First-principles data

When ScInAl2N4 (space group P-4m2) is calculated with PET-MAD-S 1.6 (machine-learned potential), the elastic stiffness coefficient c44 is 106.4 GPa, the Hill-averaged Poisson ratio is 0.297, the isotropic aggregate VP is 7.899 km/s, the polycrystalline transverse sound velocity is 4.241 km/s and the Debye temperature from elastic wave velocities is 606.4 K. We ran PET-MAD-S 1.6 (machine-learned potential) on MgNScZr₂ (space group #123) and found that its elastic stiffness coefficient c44 is 79.13 GPa, its Hill-averaged Poisson ratio is 0.272, its isotropic aggregate VP is 6.569 km/s, its polycrystalline transverse sound velocity is 3.674 km/s and its Debye temperature from elastic wave velocities is 462.9 K.